r2SCAN+rVV10 predicts that HgAgCl (Pmn2₁) has a formation energy of -0.43 eV/atom. r2SCAN gives ZrFe4Cu (F-43m) a formation energy of 0.01 eV/atom. r2SCAN gives Al₂Au₇Ag₃ (P-1) a formation energy of -0.14 eV/atom. r2SCAN+rVV10 predicts that RhY₆Te₂ (Pnma) has a formation energy of -0.94 eV/atom. r2SCAN predicts that Zr2IrAu (Amm2) has a formation energy of -0.80 eV/atom. r2SCAN gives Na2PdRh2Se6 (C2/m) a formation energy of -0.70 eV/atom. r2SCAN+rVV10 predicts that C₁₂H₁₀Br₂ (C2/c) has a formation energy of -0.03 eV/atom. r2SCAN+rVV10 gives ordered HgIn₀.₅Al₀.₅Cl₂ (Cm) a formation energy of -1.15 eV/atom. r2SCAN gives HfOS (hafnium oxysulfide) (P2₁3) a formation energy of -2.81 eV/atom. r2SCAN gives NbAgS₄ (P1) a formation energy of -0.60 eV/atom. r2SCAN+rVV10 gives ErKCl₄ (C2/c) a formation energy of -2.56 eV/atom. r2SCAN+rVV10 predicts that PdS₂O₅ (Cmcm) has a formation energy of -0.97 eV/atom. r2SCAN+U gives Fe₂NaF₆ (P4₂nm) a formation energy of -2.71 eV/atom. r2SCAN gives Zn₂AgCaF₈ (I-4m2) a formation energy of -2.57 eV/atom. r2SCAN predicts that IrRh₄Fe₅ (P4/mmm) has a formation energy of -0.22 eV/atom. r2SCAN gives CeAu2Cd (Fm-3m) a formation energy of -0.66 eV/atom.